* SiO2(101) (α-cristobalite, single SiOH: 4.9 nm⁻²), surface O atom (bonded to Si, and to W of the adsorbate; 0.1 Å above the adsorbate-free surface's top heavy atom) beside the adsorbed product of the step O-WF5* + NH3 → O-WF4(NH2)* + HF (earlier: WF6 binds at O-H and loses F as HF), coverage 0.61 per nm²: HSE06 ΔSCF on r2SCAN+rVV10 geometries (remark: its lab check passed, but had no case like this; the product may have lower forms) O 1s core-level binding energy (CLBE, from the surface's pre-adsorption vacuum level, aligned to one measured peak) 538.49 eV, O 1s chemical shift referenced to the substrate's own O 1s line 0.53 eV
* a-HfO2 with OH coverage of 6.7 nm⁻², surface O atom (bonded to H and Hf, and to Hf of the adsorbate; level with the adsorbate-free surface's top heavy atom; one of 2 alike) beside intact adsorbed HfI4, coverage 0.84 per nm²: HSE06 ΔSCF on r2SCAN+rVV10 geometries (remark: its lab check passed, but had no case like this; one small patch, and a learned potential made the glass) O 1s core-level binding energy (CLBE, from the surface's pre-adsorption vacuum level, aligned to one measured peak) 536.46 eV, O 1s chemical shift referenced to the substrate's own O 1s line 2.11 eV